[PBEsol on r2SCAN+rVV10 geometries] freestanding (111)-oriented HfO2 thin film 5 cation layers thick, cut from the ferroelectric orthorhombic Pca2_1 phase, c as the polar axis, O exchanged for F on the negative surface and F⁻ adsorbed on the positive surface, 3 of each per 1×2 cell of area 90 Å² (remark: not checked against measurements): total energy of the corresponding bulk phase relative to the bulk m-phase (P21/c) = 60.0 meV per cation, vacuum level of the positively polarized surface relative to the negatively polarized surface = 0.64 eV